KPbFe2O3F3 (#155)
functional: r2SCAN+U
volume: 12.8 Å³/atom